Computed values

PBEsol+DMFT gives a (10-11)-oriented Nb2V3Mo2 surface (space group #166) (3.7 Å thick) a largest lasting moment of a d shell in the paramagnet of 0.524 μB, a largest instantaneous moment of a d shell of 1.996 μB and a mass enhancement of the quasiparticles of 1.369. PBEsol+DMFT gives RuCo2AlC (space group #123) a largest lasting moment of a d shell in the paramagnet of 0.313 μB and a largest instantaneous moment of a d shell of 1.479 μB. PBEsol+DMFT predicts that NbNi2Al (space group #194) has a largest lasting moment of a d shell in the paramagnet of 0.065 μB, a largest instantaneous moment of a d shell of 1.756 μB and a mass enhancement of the quasiparticles of 1.263. PBEsol+DMFT predicts that the point defect Fe(Co)^{×} in Ti2FeCoSb2 (space group #122) (simulation box of 24 atoms) has a largest lasting moment of a d shell in the paramagnet of 1.080 μB and a largest instantaneous moment of a d shell of 1.901 μB.